Computed values

Calculations on IAtCl2 in P-1 with HSE06+D3(BJ) yield a heat of formation of -0.37 eV atom⁻¹. Calculations on B1 Pt2 in P4/mmm with HSE06 yield a heat of formation of -0.19 eV atom⁻¹. Calculations on Ba6 Bi1 Ga1 Sb1 in P-6 with HSE06 (remark: doubtful: it includes the strain energy of another functional's geometry) yield a heat of formation of -0.74 eV atom⁻¹. With PET-OMat-S (machine-learned potential), we obtain for ZrNi8 in I4/mmm a heat of formation of -0.16 eV atom⁻¹.